| crystal | space group | case | theory | remark | result |
|---|---|---|---|---|---|
| FeBiBa₂O₆ | Fm-3m, no. 225 | - | r2SCAN+U | may be too low, without LO-TO splitting | highest phonon frequency 651 cm-1 |
| aphthitalite (K₁.₅Na₀.₅SO₄) | - | CB electrons | r2SCAN + SOC | - | Seebeck coefficient at 300 K (doping 1e+18 per cm³) -408 μV/K; Seebeck coefficient at 300 K (doping 1e+19 per cm³) -216 μV/K; Seebeck coefficient at 300 K (doping 1e+20 per cm³) -70 μV/K |